[r²SCAN] Na3AgBr3I (Cm): average distance d_avg from Ag to the 4 nearest atoms = 2.756 Å, average distance d_avg from Na to the 4 nearest atoms = 2.887 Å
[HSE06] CuAgZnSiSTe3 (P1): average distance d_avg from Ag to the 4 nearest atoms = 2.705 Å
[r²SCAN] Fr2CuAgTiTe4 (C222): average distance d_avg from Ag to the 4 nearest atoms = 2.816 Å